Formula	System	Method	Remark	Ionisation energy [eV]
WMoSe4	sheet, +1.5% uniaxial strain in its plane, at right angles to a shortest lattice vector	GGA-PBE	-	5.23
Al4N3Cl3	sheet, on the lattice of Ga4N3Cl3	HSE06@PBE	doubtful	7.34
SnPbO₂	isolated sheet, +0.5% uniaxial strain in its plane, at right angles to a shortest lattice vector	GGA-PBE	-	4.63
Ti₄SeS₇	isolated sheet, +1.5% uniaxial strain along a shortest lattice vector	GGA-PBE	doubtful: the cells may differ in a second way, such as a distortion that only some of them made, so their differences needn't come from the stated change	5.66
cadmium dibromide	isolated sheet	DFT-LDA	-	7.43
GST-124	isolated sheet, +3% biaxial strain in its plane	GGA-PBE	doubtful	4.75
GaOCl	sheet	HSE06@PBE	-	8.90
Bi₂Sb₄Se₃Te₆	isolated sheet, +2% biaxial strain in its plane	r²SCAN	-	5.40
TiHfS₂Se₂	isolated sheet	r²SCAN	-	5.65
MnPbCl₂I₂	isolated sheet, +1.2% biaxial strain in its plane	revPBE	-	5.78
MoSSe	isolated sheet, -1% biaxial strain in its plane	rSCAN	-	5.82
WSSe	isolated sheet, +1.2% biaxial strain in its plane	r²SCAN	doubtful	5.89
SnBrI	isolated sheet	r²SCAN	doubtful	6.14
ScGeSbTe₄	isolated sheet	PBE+D2	doubtful	4.72
GeSc₂Te₄	isolated sheet, +1.6% uniaxial strain along a shortest lattice vector	WC	-	5.36
lead monoselenide	isolated sheet	HSE06+D3(BJ)	doubtful	6.92
BiSbSTe₂	isolated sheet, -0.5% biaxial strain in its plane	revPBE	-	5.14
germanous oxide	isolated sheet	GGA-PBEsol	-	5.74
Ga₅AlSe₆	isolated sheet, +0.75% biaxial strain in its plane	r²SCAN	doubtful	6.00
GaInTe₂	isolated sheet	GGA-PBEsol	doubtful	5.37
As₄Se₃S₃	isolated sheet, +2% uniaxial strain along a shortest lattice vector	GGA-PBE	doubtful	5.66
boron monoarsenide	isolated sheet	HSE	-	5.18
CdMgCl₄	isolated sheet, +0.75% biaxial strain in its plane	revPBE+D3(BJ)	-	7.88
GeBiSbTe₄	isolated sheet, +3% biaxial strain in its plane	WC	doubtful	4.83